Calculated properties

Formula & System & Functional & Remark & Vibrational frequency of S in the fixed host (lowest of three modes) [cm⁻¹] & Vibrational frequency of S in the fixed host (middle of three modes) [cm⁻¹] & Vibrational frequency of S in the fixed host (highest of three modes) [cm⁻¹] \\
\hline
subsurface interstitial S under the Si/Ti-terminated C54-TiSi2(131) surface & a < b < c setting, S coverage 1.4 nm⁻², lowest-energy site at 2.15–4.3 Å depth & rev-vdW-DF2 & a host atom moved far off its site; metastable, as a structure with a displaced host atom lies over 1 eV lower & 135 & 173 & 475 \\